Calculated properties

| Crystal | Symmetry | Case | Functional | Remark | Result |
|---|---|---|---|---|---|
| orthorhombic RuCo2NiSi8 | Pmmm | - | PET-OMat-S (machine-learned potential) | - | heat of formation -0.39 eV atom⁻¹ |
| CsCl-type RuGa | - | - | PBE | - | N(E) within ~0.2 eV of EF 0.945 states/eV per atom; average Fermi velocity 4.592 10⁵ m/s; unscreened plasma energy averaged over polarisation directions 7.313 eV; ⟨ρλ⟩ (orientational average) 5.826 10⁻¹⁶ Ω m² |
| orthorhombic BaTeSe | Fmmm | ε_biax = +1% in the (010) plane, all other strains zero | GLLB-SC | - | theoretical VBM–CBM gap 1.11 eV |
| orthorhombic TaW3Si3Ge | Pmm2 | ε_biax = -2.4% in the (100) plane, all other strains zero | PBEsol | - | N(E) within ~0.2 eV of EF 0.502 states/eV per atom; energy relative to the unstrained structure 28.77 meV per atom; mean in-plane stress (negative in compression) -13.21 GPa |
| trigonal HfZrGeO6 | P3m1 | - | CHGNet 0.3.0 (machine-learned potential) | - | bulk modulus B0 243 GPa |
| tetragonal Ge2CO2 | I-4m2 | +0.5% isotropic strain within the (001) plane | PBE+D3 | - | theoretical VBM–CBM gap 1.34 eV |
| orthorhombic ordered Hf0.5Zr0.5O2 | Pmmn | under uniaxial strain of +1% in the [100] direction | LDA | - | theoretical VBM–CBM gap 4.10 eV |
| BiTeCl | - | sheet, +1.6% uniaxial strain along a shortest lattice vector, other dimensions held | PBE+D3 | - | energy relative to the unstrained structure 1.512 meV per atom; uniaxial stress (tension positive) 0.498 N/m |
| cubic Ni4TiSiO8 | F-43m | - | rigid-ion Morse (force field) | - | longitudinal sound velocity vl (polycrystalline) 7.579 km/s; polycrystalline transverse sound velocity 4.129 km/s; θD from the mean sound velocity 635.2 K |
| cubic perovskite cesium calcium chloride | - | -1.5% isotropic strain within the (110) plane | PBE | - | mean atomic volume 32.0 Å3/atom |
| orthorhombic copper aluminum diselenide | Amm2 | -1% isotropic strain within the (001) plane | rev-vdW-DF2 | - | longest Al bond length in the first coordination shell 2.600 Å; ε⊥ (normal to the (001) plane) 0.409 % |
| AuAg2Sn3 | Fmm2 | - | MACE-MPA-0 (machine-learned potential) | without LO-TO splitting | highest Γ-point phonon frequency 150 cm⁻¹ |